DFT results

Formula; Space group; System; Theory; Remark; Result
stillwellite-type strontium borophosphate; -; -; DFT (r2SCAN); signs depend on the cell's orientation; "ionic part of the EO coefficient r41 -0.28 pm/V; ionic part of the EO coefficient r11 0.19 pm/V"
Zn₃Ga₂Te₆; C2; -; r²SCAN+rVV10; -; cell volume per atom 29 Å³/atom
AgC₂N₂H₄S; P1̄; -; r²SCAN+rVV10 and r²SCAN; -; "wavenumber of the most intense infrared band 2128 1/cm; IR intensity of the most intense mode 1108 km/mol; total infrared absorption intensity 2422 km/mol; frequency of the highest polar LO mode 3481 1/cm"
Sr₇Ru₆O₂₁; R3; -; DFT (r2SCAN); "has imaginary modes; may be too low, without LO-TO splitting"; maximum phonon wavenumber 784 1/cm
Zn₂AlO₂N; Cmc2₁; for T = 300 K; DFT (r2SCAN); -; "50% quantile of the κ_L-weighted phonon frequency distribution for a 100 nm grain size 94 1/cm; 90% quantile of the κ_L-weighted phonon frequency distribution for a 100 nm grain size 184 1/cm"
MgCdTeSe; Cc; -; r²SCAN+rVV10 and r²SCAN; -; "largest squared electromechanical coupling factor for thickness-shear vibration 2.1 %; largest effective e_31 of a substrate-clamped film 0.22 C/m2; largest energy harvesting figure of merit e_31,f²/ε 0.63 GPa"
Zn3Te2Se; Cc; -; r²SCAN and r²SCAN+rVV10; -; "highest linear electro-optical (Pockels) coefficient 3.68 pm/V; (n³r)_max 74.6 pm/V; largest n³r divided by the dielectric constant along the field 7.35 pm/V"
Cs₃B₆H₁₂S₄Br; P6₃mc; -; DFT (r2SCAN); signs depend on the cell's orientation; "nonlinear optical coefficient d33 0.49 pm/V; nonlinear optical coefficient d31 0.00 pm/V"